DFT results

Calculations on Re₂NiO₈ (P-3m1) with r²SCAN+rVV10 (remark: doubtful) yield a CBM effective mass of 4.52 mₑ.
Calculations on AuCu3-type Pd₃Y (111) (film thickness 9.4 Å) with HSE06 yield a work function of 3.9 eV.